[r2SCAN] orthorhombic ordered W₀.₅Mo₀.₅NiIr in Pmma, orthorhombic: bulk modulus = 311 GPa
[r2SCAN+U] monoclinic Co₂KO₃ in Cc, monoclinic: computed band gap = 1.14 eV
[PBE] orthorhombic Ni₃Os₃W₂ in Pmn2₁, orthorhombic: volume = 13.4 Å³ per atom
[DD-r2SCANH with spin-orbit coupling] tetragonal F₆RbTa in P4₂/mcm, tetragonal: computed band gap = 12.71 eV
[diffusion Monte Carlo on cohesion (with LDA's fixed nodes, against r2SCAN+rVV10)] scheelite-type IKO₄: correction by diffusion Monte Carlo to the cohesive energy = -0.22 eV per atom
[HSE06] cubic BiLaPd in F4̄3m, cubic: computed least direct gap = 0.96 eV
[r2SCAN] tetragonal Be₂CaN₂ in I4/mmm, tetragonal: density = 3.21 g/cm³, energy above competing phases = 28 meV/atom, cohesive energy = 5.10 eV/atom
[r2SCAN+rVV10] stannite Cu₂FeS₄Sn: computed least direct gap = 0.66 eV [lab value: band gap = 1.52 eV (powder, flower-like particles, microwave synthesis)]